lithium monoboride [R-3m]; phonons alone in r2SCAN, at 300 K; electron MFP at 300 K from r²SCAN: 9.5 nm
Ti2CuAl5 [P4/mmm]; phonons alone in r2SCAN, at 300 K; electron MFP at 300 K from r²SCAN: 19.8 nm
BaRh2P2 [I4/mmm]; phonons alone in r2SCAN, at 300 K; electron MFP at 300 K from r²SCAN: 4.2 nm
Ti2GeN [P63/mmc]; phonons alone in r2SCAN, at 300 K; electron MFP at 300 K from r²SCAN: 5.6 nm
BaPdAs [P-6m2]; phonons alone in r2SCAN, at 300 K; electron MFP at 300 K from r²SCAN: 5.8 nm
LiOs2Be7Si2 [R3m]; phonons alone in r2SCAN, at 300 K; electron MFP at 300 K from r²SCAN: 6.9 nm
Mg3Ti2B10 [P6/mmm]; phonons alone in r2SCAN, at 300 K; electron MFP at 300 K from r²SCAN: 27.5 nm
LiHo2Ni2B6 [Cmmm]; phonons alone in r2SCAN, at 300 K; electron MFP at 300 K from r²SCAN: 9.8 nm
Nb5Si3B [P63/mcm]; phonons alone in r2SCAN, at 300 K; electron MFP at 300 K from r²SCAN: 4.5 nm
LiRhIn2 [Fm-3m]; phonons alone in r2SCAN, at 300 K; electron MFP at 300 K from r²SCAN: 11.3 nm
Th2Ag [I4/mcm]; phonons alone in r2SCAN, at 300 K; electron MFP at 300 K from r²SCAN: 2.5 nm
Li4BaCaPt4 [P4/mmm]; phonons alone in r2SCAN, at 300 K; electron MFP at 300 K from r²SCAN: 16.2 nm
rock-salt zirconium monoarsenide; phonons alone in r2SCAN, at 300 K; electron MFP at 300 K from r²SCAN: 2.7 nm
Ca2MgPd3 [R-3m]; phonons alone in r2SCAN, at 300 K; electron MFP at 300 K from r²SCAN: 20.6 nm
ThPd2 [I4/mmm]; phonons alone in r2SCAN, at 300 K; electron MFP at 300 K from r²SCAN: 18.6 nm
Pd3InSnS2 [R-3m]; phonons alone in r2SCAN, at 300 K; electron MFP at 300 K from r²SCAN: 4.0 nm
Nb3Os [Fm-3m]; phonons alone in r2SCAN, at 300 K; electron MFP at 300 K from r²SCAN: 14.6 nm
Ca2IrH6 [Fm-3m]; phonons alone in r2SCAN, at 300 K; electron MFP at 300 K from r²SCAN: 12.9 nm
Th3CoBe2Al3 [P-62m]; phonons alone in r2SCAN, at 300 K; electron MFP at 300 K from r²SCAN: 2.5 nm
CaAg2Ge2 [I4/mmm]; phonons alone in r2SCAN, at 300 K; electron MFP at 300 K from r²SCAN: 13.9 nm
MoNiP2 [P63/mmc]; phonons alone in r2SCAN, at 300 K; electron MFP at 300 K from r²SCAN: 11.7 nm
TiSb [P6/mmm]; phonons alone in r2SCAN, at 300 K; electron MFP at 300 K from r²SCAN: 5.7 nm
LaNiGe3 [I4mm]; phonons alone in r2SCAN, at 300 K; electron MFP at 300 K from r²SCAN: 13.6 nm
fluorite-type NbH2 [Fm-3m]; phonons alone in r2SCAN, at 300 K; electron MFP at 300 K from r²SCAN: 6.6 nm